DFT results

| compound | functional | remark | segregation energy referenced to the solute's lowest-energy site in bulk Al (negative values favor segregation) [eV] |
|---|---|---|---|
| Mg GB diffusion in fcc Al (along the Σ3(111)[1-10] STGB) | DFT-r2SCAN | this method missed its lab check | -0.04 |